Formula  Space group  Case  Theory  Remark  Result
YAG (Y3Al5O12)  Ia-3d  K on Y's site  DD-RSH-CAM  the host's gap may be too wide  transition level above valence band (+1/0) 1.89 eV; transition level below conduction band (+1/0) 6.19 eV; transition level above valence band (0/-1) 2.57 eV; transition level below conduction band (0/-1) 5.51 eV; transition level above valence band (-1/-2) 2.85 eV; transition level below conduction band (-1/-2) 5.23 eV
substitutional As on the Ga site in freestanding GaS monolayer  -  -  r2SCAN+rVV10 with spin–orbit coupling  such values missed their lab check  transition level above valence band (0/-1) 2.25 eV; transition level below conduction band (0/-1) 0.55 eV; transition level relative to the vacuum level (0/-1) -4.24 eV; transition level above valence band (-1/-2) 2.90 eV; transition level below conduction band (-1/-2) -0.10 eV; transition level relative to the vacuum level (-1/-2) -3.59 eV
GaAl7N8  Cm  interstitial Cr, an ordered alloy  hybrid DFT (HSE06)  a lower state may be missing; less sure for a partly filled d or f shell; the host's gap may be too narrow; this method missed its lab check  transition level above valence band (0/-1) 4.83 eV; transition level below conduction band (0/-1) 0.40 eV
rhombohedral lanthanum aluminate  #167  Ru_La center  r2SCAN with HSE06 band edges  less sure for a partly filled d or f shell; r2SCAN misplaces the host's 4f levels; the host's gap may be too narrow  transition level above valence band (+3/+1) 1.07 eV; transition level below conduction band (+3/+1) 4.25 eV; transition level above valence band (+1/0) 1.95 eV; transition level below conduction band (+1/0) 3.37 eV; transition level above valence band (0/-1) 2.76 eV; transition level below conduction band (0/-1) 2.56 eV
rutile tin dioxide  -  In_Sn center, net spin 2 μB at charge +1 and 1 μB at charge 0  hybrid DFT (HSE06)  -  transition level above valence band (+1/0) 0.28 eV; transition level below conduction band (+1/0) 2.58 eV
HZO (HfZrO₄)  #2  Ba_Zr center, an ordered alloy  hybrid DFT (HSE06)  the host's gap may be too narrow  transition level above valence band (+4/0) 0.92 eV; transition level below conduction band (+4/0) 4.53 eV; transition level above valence band (0/-2) 1.62 eV; transition level below conduction band (0/-2) 3.83 eV
Pt-substitutional Os in freestanding ML 1T-PtS₂  -  -  r2SCAN+rVV10 with spin–orbit coupling  such values missed their lab check  transition level above valence band (-1/-2) 2.72 eV; transition level below conduction band (-1/-2) -0.71 eV; transition level relative to the vacuum level (-1/-2) -3.88 eV
alpha-quartz silica  #154  Mg_Si–Kᵢ complex, in its lowest form at each charge  hybrid DFT (HSE06)  not checked against measurements  transition level above valence band (0/-1) 2.18 eV
beta-gallium oxide  #12  Se_O center, on the O site with 3 Ga neighbours at a mean 1.91 Å, net spin 0 μB at charge +2 and 1 μB at charge +1  HISS  one charge is never the lowest (negative U); this method missed its lab check  transition level above valence band (+2/+1) 2.59 eV; transition level below conduction band (+2/+1) 2.80 eV
interstitial Zr atom in amorphous hydrogenated silicon nitride, a-SiN:H, containing 20 at.% H  -  mean over cells' lowest sites  HSE06 on r2SCAN geometries  not checked against measurements; the glass is a bond-switching model; the guest binds to a flaw of the glass in some cells  transition level above valence band (+2/0) 2.25 eV
silicon carbodiimide nitride (Si₂CN₄)  #41  Ca_Si center  r2SCAN with HSE06 band edges + a polaron self-interaction correction  the host's gap may be too narrow  transition level above valence band (-1/-2) 2.32 eV; transition level below conduction band (-1/-2) 3.45 eV
InAl₃As₄  #215  Siᵢ center, an ordered alloy  r2SCAN with HSE06 band edges  a lower state may be missing; the guest may have taken a host atom's site; an unsure finite-size correction  transition level above valence band (+4/+2) 0.34 eV; transition level below conduction band (+4/+2) 1.81 eV
α-alumina  #167  Niᵢ center, net spin 1 μB at charge +1 and 0 μB at charge 0  DD-r2SCAN  -  transition level above valence band (+1/0) 7.91 eV; transition level below conduction band (+1/0) 2.24 eV
tungsten trioxide (WO₃)  #14  Be_W center  hybrid DFT (HSE06)  the host's gap is unsure  transition level above valence band (-1/-4) 1.99 eV; transition level below conduction band (-1/-4) 1.18 eV
2H-aluminum nitride  -  Re_Al center, net spin 1 μB at charge +1 and 0 μB at charge 0  DFT (r2SCAN)  this method missed its lab check  transition level above valence band (+1/0) 2.72 eV; transition level below conduction band (+1/0) 2.18 eV
IGZO (InGaZnO₄)  #10  N_O–Zn_Ga complex, with its cations ordered, on the O site with 2 Ga + 2 Zn neighbours at a mean 1.99 Å, net spin 2 μB at charge +2 and 1 μB at charge +1, in a metastable form at charge +1  DD-r2SCAN  one charge is never the lowest (negative U)  transition level above valence band (+2/+1) 2.49 eV; transition level below conduction band (+2/+1) 1.59 eV
HfSiO4  I41/amd  Na on Si's site  hybrid DFT (HSE06)  a charge may not be stable; the host's gap may be too narrow  transition level above valence band (+3/+2) 1.10 eV; transition level below conduction band (+3/+2) 6.15 eV; transition level above valence band (+2/+1) 1.25 eV; transition level below conduction band (+2/+1) 5.99 eV
rutile (titanium dioxide)  -  Mn_Ti center, net spin 4 μB at charge -1 and 5 μB at charge -2  HISS  depends on the cell's size; this method missed its lab check  transition level above valence band (-1/-2) 2.75 eV; transition level below conduction band (-1/-2) 1.40 eV
InAlP2  P-4m2  Bi on Al's site  G₀W₀@r2SCAN + r2SCAN relaxation energies  spin-orbit coupling matters here, and is left out; not converged with the cell's size; not checked against measurements  transition level above valence band (+2/+1) 0.41 eV; transition level above valence band (+1/0) 0.98 eV
GaAl₃P₄  #215  Cuᵢ center, an ordered alloy  HSE06 + a hydrogenic model with r2SCAN's band mass  a lower state may be missing; less sure for a partly filled d or f shell; this method missed its lab check  transition level above valence band (+1/0) 2.16 eV; transition level below conduction band (+1/0) 0.15 eV
O interstitial in amorphous In-Ga-O (In:Ga = 1:1)  -  at a site where it rests at charge 0 as a peroxide ion, with O bonded to In at 2.26 Å, In at 2.31 Å, In at 2.41 Å, and O bonded to In at 2.16 Å, In at 2.30 Å  HSE06 (relaxed in HSE06)  a learned potential made the glass; not checked against measurements, and a related check on crystals missed; one site in one model  transition level above valence band (0/-2) 1.50 eV
monoclinic HfO2  P21/c  Nb on Hf's site next to Si on Hf's site, in its lowest form at each charge  hybrid DFT (HSE06)  its two charges lie on unlike sites or axes; not checked against measurements  transition level above valence band (0/-1) 4.43 eV; pressure coefficient of the transition level's height above the valence band (0/-1) -20 meV/GPa; pressure coefficient of the transition level's depth below the conduction band (0/-1) 21 meV/GPa
zircon-type ZrSiO₄  -  N_O center, net spin 1 μB at charge 0 and 0 μB at charge -1  hybrid DFT (HSE06)  -  transition level above valence band (0/-1) 2.48 eV; transition level below conduction band (0/-1) 3.98 eV
β-Si3N4  P63/m  Hf on Si's site next to a vacancy of N, on the N site with 3 Si neighbours at a mean 1.73 Å, net spin 0 μB at charge -1 and 1 μB at charge -2, in a metastable form at charge -2  hybrid DFT (HSE06)  -  transition level above valence band (-1/-2) 5.00 eV; transition level below conduction band (-1/-2) 0.77 eV
Al₈SbAs₇  #216  Rh_Al center, an ordered alloy, on the 16e site with 3 As + 1 Sb neighbours at a mean 2.49 Å  r2SCAN with HSE06 band edges  less sure for a partly filled d or f shell; a charge may not be stable  transition level above valence band (+2/+1) 0.16 eV; transition level below conduction band (+2/+1) 1.49 eV
Zn₄SeS₃  #215  Re_Zn center, an ordered alloy  hybrid DFT (HSE06)  spin-orbit coupling matters here, and is left out; less sure for a partly filled d or f shell; a charge may not be stable; the host's gap may be too narrow  transition level above valence band (+3/+2) 0.09 eV; transition level below conduction band (+3/+2) 2.94 eV; transition level above valence band (0/-1) 2.99 eV; transition level below conduction band (0/-1) 0.04 eV
C  Fd-3m  Be on C's site next to O on C's site, net spin 1 μB at charge -1 and 0 μB at charge -2  hybrid DFT (HSE06)  -  transition level above valence band (-1/-2) 4.56 eV; transition level below conduction band (-1/-2) 0.74 eV
germanium-I  -  Al_Ge–Fᵢ complex, in its lowest form at each charge  DFT (r2SCAN)  -  transition level above valence band (0/-2) 0.36 eV; pressure coefficient of the transition level's height above the valence band (0/-2) -22 meV/GPa; pressure coefficient of the transition level's depth below the conduction band (0/-2) 69 meV/GPa
quartz-type germanium dioxide  -  V_O center, net spin 1 μB at charge +1 and 0 μB at charge 0, in a metastable form at charge 0  HISS  one charge is never the lowest (negative U); this method missed its lab check  transition level above valence band (+1/0) 4.47 eV; transition level below conduction band (+1/0) 2.44 eV
adatom of H on free-standing monolayer WSe2 (2H) under 2% biaxial compression  -  -  dielectric-dependent range-separated hybrid r2SCAN  the same atoms are lower as another defect; such values missed their lab check  transition level above valence band (+1/0) 1.07 eV; transition level below conduction band (+1/0) 1.59 eV; transition level relative to the vacuum level (+1/0) -4.63 eV; transition level above valence band (0/-1) 1.94 eV; transition level below conduction band (0/-1) 0.73 eV; transition level relative to the vacuum level (0/-1) -3.76 eV
an extra La atom in amorphous GeO2  -  mean over cells' lowest sites  PBEsol on r2SCAN geometries  not checked against measurements; a learned potential made the glass; charge or spin leaves the guest in some cells  transition level above valence band (+1/0) 3.34 eV
4H-silicon carbide  -  V_Si–Fᵢ complex, on the quasi-cubic site of Si, net spin 2 μB at charge -1 and 1 μB at charge -2  HISS  the spin is unsure; this method missed its lab check  transition level above valence band (-1/-2) 2.84 eV; transition level below conduction band (-1/-2) 0.85 eV